Computed values

- amorphous InGaZnO4 generated with a cooling rate of 270 K/ps, O atom (bonded to 1 In, 1 Ga and 1 Zn; to 1 In, 1 Ga and 2 Zn without the defect; 3.36 Å from the defect) at interstitial H (charge -1; as a hydroxyl; nearest metals Ga at 2.5 Å, Zn at 2.6 Å, Zn at 2.7 Å, In at 2.7 Å and Zn at 2.8 Å): r²SCAN (remark: such values missed their lab check; a learned potential made the glass; it may ionize in a larger cell; metals trap two of the electrons, and in HSE06 such forms are almost never as stable as charge +1; includes a lasting rearrangement of the glass) C_Q(¹⁷O) 4.04 MHz, quadrupolar asymmetry parameter η_Q 0.42